Computed values

formula  case  method  strong-absorption edge at α = 10 × 10⁴ cm⁻¹ [eV]  optical reflectance for 589 nm light [%]  real refractive index (589 nm)  optical extinction coefficient at a wavelength of 589 nm  real refractive index (193 nm)  optical extinction coefficient at a wavelength of 193 nm  measured
NaCl-type magnesium telluride  +0.5% uniaxial deformation along [001]  r2SCAN meta-GGA  2.991  26.15  3.093  0.000  1.693  2.774  -
alpha-vanadium pentoxide  -  r2SCAN meta-GGA  2.761  19.85  2.607  0.000  2.176  1.270  refractive index = 2.42